DFT results

With PBEsol ΔSCF on r2SCAN+rVV10 geometries, we obtain for a Cl atom (in Cl2Hf; bonded to Hf; accepting an H bond from O; one of 2 alike) of the adsorbed product of the step O-HfCl3* + H → O-HfCl2* + HCl (earlier: HfCl4 binds at O-H and loses Cl as HCl) on α-cristobalite SiO2(101) with 4.9 Q³ silanols/nm² (coverage 0.61 per nm²) (remark: its lab check passed, but had no case like this; the product may have lower forms) an EB(Cl 2p3/2) (adsorbate-free surface E_vac = 0, calibrated to one experimental line) of 204.40 eV.

Calculations on a Cl atom (bonded to Ti of the surface) of reacted MoO2Cl2 (split into ClMoO2 (on O and Ti) and Cl (on Ti)) on TiO2(110) (rutile, clean surface) (coverage 0.87 per nm²) with HSE06 ΔSCF on r2SCAN+rVV10 geometries (remark: its lab check passed, but had no case like this; other products may be lower) yield an EB(Cl 2p3/2) (adsorbate-free surface E_vac = 0, calibrated to one experimental line) of 204.02 eV.

Calculations on a Cl atom (in AlCl2; bonded to Al) of the adsorbed product of the step AlCl3 → AlCl2* + Cl* on pristine Cu(111) (coverage 1.14 per nm²) with RPBE ΔSCF on r2SCAN+rVV10 geometries (remark: its lab check passed, but had no case like this; the product may have lower forms) yield a Cl 2p3/2 BE (vs. EF, one-point calibration to experiment) of 198.67 eV.

With r2SCAN ΔSCF on r2SCAN+rVV10 geometries, we obtain for a Cl atom (bonded to Nb, and to 2 Ru of the surface) of intact adsorbed NbCl5 on Ru(0001), with a quarter layer of O in hcp hollows (2×2) (coverage 0.99 per nm²) (remark: its lab check passed, but had no case like this) a Cl 2p3/2 BE (vs. EF, one-point calibration to experiment) of 198.72 eV.

Calculations on a Cl atom (bonded to 3 Zn of the surface) of reacted SiCl4 (split into Cl3Si (on S and Zn) and Cl (on Zn)) on bare zinc-blende ZnS(110) (coverage 0.82 per nm²) with HSE06 ΔSCF on r2SCAN+rVV10 geometries (remark: its lab check passed, but had no case like this; other products may be lower) yield an EB(Cl 2p3/2) (adsorbate-free surface E_vac = 0, calibrated to one experimental line) of 204.69 eV.

With PBEsol ΔSCF on r2SCAN+rVV10 geometries, we obtain for a Cl atom (bonded to Si, and to Zn of the surface) of intact adsorbed SiH2Cl2 on (0001) face of wurtzite-structure ZnO after hydroxylation, carrying 5.6 OH bridges per nm² (coverage 0.92 per nm²) (remark: its lab check passed, but had no case like this; the slab has an unscreened polarization field; the slab's own field lowers the top's lines by roughly 0.2 eV against the substrate's; at best metastable, as a reacted form is lower; a bond of the surface opens) an EB(Cl 2p3/2) (adsorbate-free surface E_vac = 0, calibrated to one experimental line) of 203.04 eV.

Calculations on a Cl atom (bonded to 3 Co of the surface) of the adsorbed product of the step MoO2Cl2 → MoO2Cl* + Cl* on pristine Co(0001) (coverage 1.19 per nm²) with r2SCAN ΔSCF on r2SCAN+rVV10 geometries (remark: its lab check passed, but had no case like this; the product may have lower forms) yield a Cl 2p3/2 BE (vs. EF, one-point calibration to experiment) of 198.61 eV.

With r2SCAN ΔSCF on r2SCAN+rVV10 geometries, we obtain for a Cl atom (in Cl3Ta; bonded to Ta; accepting an H bond from O; one of 2 alike) of the adsorbed product of the step O-H* + O-TaCl4* → (O)2TaCl3* + HCl (earlier: TaCl5 binds at O-H and loses Cl as HCl) on hydroxylated α-Al2O3(0001) termination with 15.3 μ-OH/nm² (coverage 0.73 per nm²) (remark: its lab check passed, but had no case like this; the product may have lower forms) an EB(Cl 2p3/2) (adsorbate-free surface E_vac = 0, calibrated to one experimental line) of 202.59 eV.

With r2SCAN ΔSCF on r2SCAN+rVV10 geometries, we obtain for a Cl atom (bonded to Ta; Cl-Ta 2.33 Å; one of 3 alike) of intact adsorbed TaCl5 on bare Ge(100) in the p(2×2) buckled-dimer reconstruction (coverage 0.78 per nm²) (remark: its lab check passed, but had no case like this; less sure, as electrons probably drifted into a level that the hole pulls down) an EB(Cl 2p3/2) (adsorbate-free surface E_vac = 0, calibrated to one experimental line) of 203.78 eV.

With PBEsol ΔSCF on r2SCAN+rVV10 geometries, we obtain for a Cl atom (bonded to Si of the surface) of reacted MoOCl4 (split into Cl2MoO (on Co and Si), Cl (on Si) and Cl (on Co and Si)) on clean CoSi2(111) surface with Si–Co–Si trilayer termination (coverage 0.91 per nm²) (remark: its lab check passed, but had no case like this; other products may be lower) a Cl 2p3/2 BE (vs. EF, one-point calibration to experiment) of 198.42 eV.

With PBEsol ΔSCF on r2SCAN+rVV10 geometries, we obtain for a Cl atom (bonded to Zr of the surface) of intact adsorbed Si2Cl6 on OH-terminated m-ZrO2(-111) (4.5 bridging OH nm⁻²) (coverage 0.75 per nm²) (remark: its lab check passed, but had no case like this; partly dissociated, with a bond stretched by over 18%; a bond of the surface opens) an EB(Cl 2p3/2) (adsorbate-free surface E_vac = 0, calibrated to one experimental line) of 203.17 eV.

Calculations on a Cl atom (in Cl2HHfO; bonded to Hf; one of 2 alike) of the adsorbed product of the step O-HfCl3* + H2O → O-HfCl2(OH)* + HCl (earlier: HfCl4 binds at O-H and loses Cl as HCl) on OH-terminated m-HfO2(001) (7.6 bridging OH nm⁻²) (coverage 0.95 per nm²) with PBEsol ΔSCF on r2SCAN+rVV10 geometries (remark: its lab check passed, but had no case like this; the product may have lower forms) yield an EB(Cl 2p3/2) (adsorbate-free surface E_vac = 0, calibrated to one experimental line) of 203.41 eV.

With r2SCAN ΔSCF on r2SCAN+rVV10 geometries, we obtain for a Cl atom (bonded to Mo, and to La of the surface; accepting 2 H bonds from O) of intact adsorbed MoO2Cl2 on hydroxylated hexagonal La2O3(0001), with 10.0 OH per nm² (coverage 0.83 per nm²) (remark: its lab check passed, but had no case like this; one of several forms of this termination; the surface is metastable, as it has a lower form; partly dissociated, with a bond stretched by over 18%; a bond of the surface opens; a little less sure, as it converged slowly) an EB(Cl 2p3/2) (adsorbate-free surface E_vac = 0, calibrated to one experimental line) of 201.88 eV.

With r2SCAN ΔSCF on r2SCAN+rVV10 geometries, we obtain for a Cl atom (bonded to Si, and to Al of the surface; Cl-Si 2.34 Å, Cl-surface Al 2.33 Å; one of 2 alike) of intact adsorbed SiCl4 on (0001)-oriented AlN with three-quarters of a monolayer of fluorine atoms, referenced to the topmost aluminum layer (coverage 1.00 per nm²) (remark: its lab check passed, but had no case like this; the slab has an unscreened polarization field; the slab's own field lowers the top's lines by roughly 0.55 eV against the substrate's; at best metastable, as a reacted form is lower; a bond of the surface opens) an EB(Cl 2p3/2) (adsorbate-free surface E_vac = 0, calibrated to one experimental line) of 206.03 eV.

With PBEsol ΔSCF on r2SCAN+rVV10 geometries, we obtain for a Cl atom (in BCl2; bonded to B, and to 2 W of the surface) of the adsorbed product of the step BCl3 → BCl2* + Cl* on bare W(110) (coverage 0.88 per nm²) (remark: its lab check passed, but had no case like this; the product may have lower forms) a Cl 2p3/2 BE (vs. EF, one-point calibration to experiment) of 200.00 eV.

With HSE06 ΔSCF on r2SCAN+rVV10 geometries, we obtain for a Cl atom (bonded to Al) of intact adsorbed AlCl3 on clean (10-10) surface of GaN (coverage 1.01 per nm²) (remark: its lab check passed, but had no case like this; at best metastable, as a reacted form is lower) an EB(Cl 2p3/2) (adsorbate-free surface E_vac = 0, calibrated to one experimental line) of 204.04 eV.